Computed values

GFN1-xTB (tight binding) run on Ti4FeS8 in C2/m (remark: doubtful: it relaxed to a cell whose proportions differ from the given one's by over 8%) finished: near-Fermi-level density of states (DOS, window half-width ≈ 0.4 eV) = 1.879 states/eV per atom
LAK run on Ti3NbCo12 in Cmmm finished: near-Fermi-level density of states (DOS, window half-width ≈ 0.4 eV) = 0.875 states/eV per atom
PBEsol run on TiW2NbCo8 in R3m finished: near-Fermi-level density of states (DOS, window half-width ≈ 0.4 eV) = 1.477 states/eV per atom, spin polarisation of the electronic states near the Fermi level = -11.77 %, max. atomic spin moment m_s = 0.457 Bohr magnetons
r2SCAN run on Nb6SiC2N3 in Amm2, ε_[001] = +0.8%, uniaxial finished: near-Fermi-level density of states (DOS, window half-width ≈ 0.4 eV) = 0.484 states/eV per atom, strain energy per atom = 0.533 meV/atom, σ (uniaxial, tension positive) = 2.105 GPa
PBE run on monoclinic CoSb2 in P21/c, +3% biaxial strain in the (001) plane finished: near-Fermi-level density of states (DOS, window half-width ≈ 0.4 eV) = 0.320 states/eV per atom
PBE run on TaNbO4 in P-421m finished: near-Fermi-level density of states (DOS, window half-width ≈ 0.4 eV) = 0.460 states/eV per atom
PBE run on Ti2CN in Cmmm, [100]–[010] shear strain: +4.5% finished: near-Fermi-level density of states (DOS, window half-width ≈ 0.4 eV) = 0.315 states/eV per atom, strain energy per atom = 13.19 meV/atom, shearing stress (τ) = 9.427 GPa
PBEsol run on NbRu3O8 in R-3 finished: near-Fermi-level density of states (DOS, window half-width ≈ 0.4 eV) = 0.679 states/eV per atom